DFT results

Within DFT (PBEsol), Hf₂MnRu (space group Fm3̄m) is found to have a wavenumber of the lowest-lying optical phonon at the Brillouin zone centre (negative if imaginary) of 161.5 cm^-1.
Sr₂CaSnTe₂Se₂ (space group P2/m) was studied in DFT (PBEsol), where its electron band mass equals 0.36 m_e.
Within r2SCAN+SOC, LaZrPb (space group P4/nmm) is found to have a density of states within about 0.4 eV of the Fermi energy of 1.078 states/eV per atom.
Within r2SCAN meta-GGA, La6Te4SO (space group C2/m) is found to have a distance from oxygen to the closest atom in its first coordination shell of 2.669 Å and a distance from O to its farthest first-shell neighbor of 2.761 Å.
Within optB88-vdW, Pb₂HgS₂Se (space group P3̄m1) is found to have a cell volume per atom of 25.9 Å^3/atom.
Ir₇Cd (space group Fm3̄m) (on the lattice of Ir7In) was studied in r2SCAN meta-GGA, where its average nearest-neighbor distance ⟨d_NN⟩ equals 2.752 Å and its Cd-site bond length averaged over the 12 nearest neighbours equals 2.752 Å.
Within TM, RbVI₆ (space group C2/m) is found to have a cell volume per atom of 40.6 Å^3/atom.
ordered CsK₀.₅Rb₀.₅PtC₂ (space group Cm) was studied in DFT-LDA (remark: doubtful: it includes the strain energy of another functional's geometry), where its mixing enthalpy with respect to P3m1 CsRbPtC₂ and P3m1 CsKPtC₂ equals -0.168 meV per atom.
In₂AlN₃ (space group P3̄m1) was studied in PBEsol on HSE06 bands with spin–orbit coupling, where its hole mobility within the (001) plane at 300 K equals 51.44 cm2/V·s, its μ_h,c (300 K) equals 107.7 cm2/V·s, its ⟨μ_h⟩ in the strained plane (300 K) equals 51.44 cm2/V·s and its p-type carrier mobility at 300 K, perpendicular to the plane of applied strain equals 107.7 cm2/V·s.
K4SeS3 (space group P3m1) was studied in DFT (PBEsol), where its formation energy from the elements equals -0.94 eV per atom.
Sr₂Al₃Sn (space group R3̄m) was studied in r2SCAN meta-GGA, where its bulk resistivity at room temperature equals 25.8 μΩ·cm.
Within DFT-LDA, CuTl₃As₂Se₂ (space group P4̄m2) (remark: doubtful: it includes the strain energy of another functional's geometry) is found to have a formation energy from the elements of -0.01 eV per atom.